Calculated properties

According to PET-MAD (a learned potential), O/Rh(1 ML)/Ir(111) (30 L O2 dosed at 200 K) has an adsorption energy of the last O atoms of -1.22 eV and a mean O adsorption energy of -2.26 eV. At the r2SCAN (VASP) level, oxygen on a monolayer of Pt on Ir(111), after 1000 L of O2 at 250 K shows an adsorption energy of the last O atoms of -0.727 eV and a mean O adsorption energy of -0.66 eV. At the BEEF-vdW (VASP) level, oxygen on Rh(111), after 100 L of O2 at 300 K shows an adsorption energy of the last O atoms of -1.22 eV and a mean O adsorption energy of -1.56 eV. At the PET-MAD (a learned potential) level, oxygen on a monolayer of Pd on Au(111), after 30 L of O2 at 400 K shows an adsorption energy of the last O atoms of -1.42 eV and a mean O adsorption energy of -1.98 eV. According to PET-MAD (a learned potential), oxygen on the (0001) face of cobalt after a 3-langmuir dose of O2 at 300 K has an adsorption energy of the last O atoms of -3.26 eV and a mean O adsorption energy of -3.78 eV. At the the mean of r2SCAN and BEEF-vdW level, oxygen on the (110) face of niobium after a 300-langmuir dose of O2 at 600 K (remark: a bulk oxide is more stable) shows an adsorption energy of the last O atoms of -3.55 eV and a mean O adsorption energy of -4.30 eV. At the the mean of r2SCAN and BEEF-vdW level, oxygen on Re(0001), after 1000 L of O2 at 450 K (remark: a saddle wasn't confirmed) shows an adsorption energy of the last O atoms of -3.14 eV and a mean O adsorption energy of -3.35 eV. According to PET-MAD (a learned potential), O/Rh(1 ML)/Ru(0001) (1 L O2 dosed at 200 K) has an adsorption energy of the last O atoms of -2.42 eV and a mean O adsorption energy of -2.64 eV. According to r2SCAN (VASP), oxygen on the (111) face of iridium after a 10-langmuir dose of O2 at 450 K has an adsorption energy of the last O atoms of -1.68 eV and a mean O adsorption energy of -1.67 eV. At the PET-MAD (a learned potential) level, O/Pt(1 ML)/Ru(0001) (30 L O2 dosed at 400 K) shows an adsorption energy of the last O atoms of -0.785 eV and a mean O adsorption energy of -1.25 eV. According to BEEF-vdW (VASP), oxygen on the (0001) face of zirconium after a 1-langmuir dose of O2 at 450 K has an adsorption energy of the last O atoms of -5.77 eV and a mean O adsorption energy of -5.76 eV. According to the mean of r2SCAN and BEEF-vdW, O/Rh(1 ML)/Pt(111) (1000 L O2 dosed at 250 K) has an adsorption energy of the last O atoms of -1.60 eV and a mean O adsorption energy of -2.06 eV. At the r2SCAN (VASP) level, oxygen on the (0001) face of ruthenium after a 30-langmuir dose of O2 at 200 K shows an adsorption energy of the last O atoms of -2.06 eV and a mean O adsorption energy of -2.58 eV. At the PET-MAD (a learned potential) level, oxygen on Pt(111), after 300 L of O2 at 250 K shows an adsorption energy of the last O atoms of -0.794 eV and a mean O adsorption energy of -1.48 eV. At the the mean of r2SCAN and BEEF-vdW level, oxygen on the (111) face of aluminum after a 10-langmuir dose of O2 at 450 K (remark: a bulk oxide is more stable) shows an adsorption energy of the last O atoms of -4.86 eV and a mean O adsorption energy of -4.83 eV. According to BEEF-vdW (VASP), oxygen on the (110) face of molybdenum after a 10-langmuir dose of O2 at 450 K has an adsorption energy of the last O atoms of -3.44 eV and a mean O adsorption energy of -3.82 eV.